Calculated properties

formula & case & theory & remark & result \\
\hline
baddeleyite (ZrO2) & Ge–N complex (Ge_Zr–N_O), 0 charge state, spin-1/2, at the O site with 3 Zr neighbors at an average distance of 2.09 Å, near-C1 symmetry & HSE06 & this charge is never the stable one & combined contribution of all germanium atoms to the net spin magnetisation -0.01 electrons; combined contribution of all nitrogen atoms to the net spin magnetisation 0.90 electrons; combined contribution of all oxygen atoms to the net spin magnetisation 0.12 electrons; combined contribution of all zirconium atoms to the net spin magnetisation -0.01 electrons \\
alpha-quartz GeO2 & N–Y complex (N_O–Y_Ge), charge state 0, total spin 1, approximate point group C1 & HSE06 & - & combined contribution of all germanium atoms to the net spin magnetisation 0.01 electrons; combined contribution of all nitrogen atoms to the net spin magnetisation 1.87 electrons; combined contribution of all oxygen atoms to the net spin magnetisation 0.13 electrons; combined contribution of all yttrium atoms to the net spin magnetisation 0.00 electrons \\